Simulation summary

AuPdCuLa (space group Pmmm, #47) / DFT (LDA) / density of states N(E) averaged over approximately E_F ± 0.2 eV 0.624 states/eV per atom / mean magnitude of the group velocity on the Fermi surface 4.027 10⁵ m/s
In2AgCdSr2 (space group Cm, #8) / HSE12s / computed E_gap 0.00 eV
lonsdaleite (C) (space group P63/mmc) / PET-OMAD-S (machine-learned potential) / elastic stiffness coefficient c44 433.9 GPa / Γ-point frequency of the computational cell's topmost phonon branch 1281 cm-1 / Poisson's ratio (Voigt–Reuss–Hill average) 0.086 / longitudinal sound speed in the polycrystalline material 17.51 km/s / transverse wave speed c_T in a polycrystalline solid 11.79 km/s / Debye characteristic temperature from elastic data 2153 K [experimental value: C (diamond, Fd-3m): Poisson's ratio = 0.07 (indenter), longitudinal speed of sound = 17.5 km/s, transverse speed of sound = 12.3 km/s, Debye temperature = 2230 K]
PbSnAu2Ag2O4 (space group C2, #5), (001) biaxial strain, ε = -1% / TASK / computed direct gap E_g,dir 1.856 eV
RbHI2 (space group I4/mcm, #140) / DFT-HSE06 / softest optical mode frequency at q = 0 (negative if unstable) 23.91 cm-1
PbBe3TeSSe2 (space group Cm) / MS2 (remark: doubtful) / hole effective mass m_h* harmonically averaged over directions 0.606 m₀
AlZn2MgCa (space group I-4m2, #119), (001) biaxial strain, ε = +0.75% / DFT-r2SCAN / density of states N(E) averaged over approximately E_F ± 0.2 eV 0.459 states/eV per atom / strain energy per atom 0.563 meV per atom / average of the two in-plane principal stresses (tension taken as positive) 0.570 GPa
CaRhAl4Si2 (space group P4/mmm), on the lattice of SrRhAl4Si2 / DFT-r2SCAN / density of states N(E) averaged over approximately E_F ± 0.2 eV 0.208 states/eV per atom